Simulation summary

DFT (PBEsol) run on RbHI₂ (I4/mcm) finished: average volume per atom = 37 Å³ per atom
SCAN+rVV10 run on KNb₃O₈ (Cmcm) finished: calculated largest gap near E_F = 3.157 eV, calculated E_LUMO − E_HOMO = 3.157 eV [observed: optical gap 3.06 eV (solid-state synthesis, photocatalyst powder)]
DFT (PBEsol) run on Rh₄Co₆NiRu (P1̄) finished: bulk modulus = 248 GPa
DFT (r2SCAN) run on Sn₂MgO₃ (Pmn2₁) finished: ΔE_f = -1.7 eV/atom
DFT (r2SCAN) run on Ti₅GaSb₂(101) surface (I4/mcm), 4.6 Å film finished: γ_surf = 1.6 J/m²
hybrid DFT (HSE06) run on Zr₆RuInSi (P6̄) finished: calculated band gap = 0.0 eV
PET-MAD-S 1.6 (machine-learned potential) run on Cd2GeSe4 (I-42m) finished: lowest zone-center optical phonon frequency (negative if imaginary) = 54.56 cm⁻¹
PBEsol+DMFT run on cubic perovskite SrTiO₃, Mn on the Ti site, 1 in 8 finished: max. long-lived d moment (PM state) = 2.942 Bohr magnetons, largest instantaneous d-shell magnetic moment = 3.150 Bohr magnetons
DFT (r2SCAN) run on RhAuSn₂ (P3̄m1), Ni on the Rh site, 1 in 9 finished: electronic DOS in a window of about ±0.4 eV centered on the Fermi energy = 0.438 states/eV per atom
rVV10 run on SnPtS3Se (Cm), sheet, 2 layers (remark: doubtful) finished: E_vac − E_VBM = 6.3 eV
DFT (PBEsol) run on PdSe₂ (Pa3̄), Bi on the Pd site, 1 in 8 finished: substitution energy E_sub = 1.0 eV
DFT (PBEsol) run on Sr2HfPt4Ge3 (C222), Au substituting for Pt (site 1 of 3), 1 in 12 finished: substitution energy E_sub = 0.7 eV
r2SCAN+D3(BJ)-ATM run on YScO₃(101̄1) surface (R3̄), 4.5 Å film finished: E_vac − E_VBM = 4.1 eV
DFT (r2SCAN) run on Li₄Ca₂MgSi₂N₆ (C2/m), Bi on the Si site, 1 in 4 finished: substitution energy E_sub = 7.8 eV
HSE12 run on Y2PdGe (Amm2), (010) surface, 3.9 Å film finished: calculated lowest direct band-gap energy E_dir = 0.599 eV
DFT (r2SCAN) run on La₃AlO (Cmcm), Zr on the La site (15-fold site), 1 in 18 finished: electronic DOS in a window of about ±0.4 eV centered on the Fermi energy = 0.779 states/eV per atom